Calculated properties

Formula; Space group; Case; Method; Surface energy [J/m²]
HgTe; F-43m; (100) surface; PBE; 0.1